Calculated properties

[G0W0@ωB97X-D3(BJ)//ωB97X-D3(BJ)] gaseous MoCl4Br, name: bromotetrachloromolybdenum (remark: not checked against measurements): IE of occupied level 7, numbered from the top with degenerate levels merged = 11.6 eV, IE of occupied level 8, numbered from the top with degenerate levels merged = 11.9 eV, IE of occupied level 9, numbered from the top with degenerate levels merged = 13.0 eV, IE of occupied level 10, numbered from the top with degenerate levels merged = 13.6 eV, IE of occupied level 11, numbered from the top with degenerate levels merged = 13.8 eV, IE of occupied level 12, numbered from the top with degenerate levels merged = 14.2 eV
[G0W0@ωB97X-D3(BJ)//ωB97X-D3(BJ)] gaseous InMe2(PH3), name: dimethyl(phosphine)indium (remark: not checked against measurements): IE of occupied level 7, numbered from the top with degenerate levels merged = 13.2 eV, IE of occupied level 8, numbered from the top with degenerate levels merged = 13.3 eV, IE of occupied level 9, numbered from the top with degenerate levels merged = 13.3 eV, IE of occupied level 10, numbered from the top with degenerate levels merged = 14.7 eV, IE of occupied level 11, numbered from the top with degenerate levels merged = 21.0 eV, IE of occupied level 12, numbered from the top with degenerate levels merged = 21.8 eV